Calculated properties

Crystal & Symmetry & System & Method & Remark & Electron band mass [m0] \\
\hline
CuGaI₄ & I-4, tetragonal & (001) biaxial strain, ε = +2.25% & DFT (LDA) & doubtful & 0.40 \\
CdAl₂Se₂Te₂ & Ama2, orthorhombic & C2-ordered, unlike-pair fraction 50% & PW91 & - & 0.21 \\
ordered SnS₁.₅Se₀.₅ & - & isolated sheet & DFT-r2SCAN & doubtful & 0.36 \\
Sr₂PbTi₃O₉ & P4/mmm, tetragonal & at 4 gigapascals & TPSS & - & 0.60 \\
Cd6Hg2MgZnTe10 & Pm & +2% biaxial strain in the (001) plane & DFT-PBE & doubtful: the gap is so narrow that the bands may be inverted & 0.03 \\
GaAlBP₃ & C222₁, orthorhombic & - & WC & - & 0.34 \\
TiSi₅N₈ & I-4, tetragonal & - & GFN1-xTB (tight binding) & - & 3.92 \\
hafnium tetrachloride & P2/c, monoclinic & -2% axial strain in the [001] direction & PBE+D3(BJ) & doubtful & 2.55 \\
2H-WSe2 & P63/mmc & - & GFN1-xTB (tight binding) & - & 0.56 \\
LaYAl₂O₆ & I-42m, tetragonal & - & optB86b-vdW & - & 0.68 \\
MgCd2Zn2S5 & R3m & - & rVV10+U & - & 0.16 \\
Zn₃Ge₃P₄Cl₄ & Imm2, orthorhombic & - & vdW-DF & - & 0.34 \\
SiGe3O8 & C2 & -2.4% biaxial strain in the (010) plane & GLLB-SC & - & 0.57 \\
MgPbSe2 & R3m & - & DFT-PBEsol & - & 0.46 \\
In₃Ga₃WO₁₂ & R3, rhombohedral & - & DFT-PBE & - & 0.26 \\
Ag₃NaS₂ & Ibam, orthorhombic & - & DFT-PBEsol & - & 0.63 \\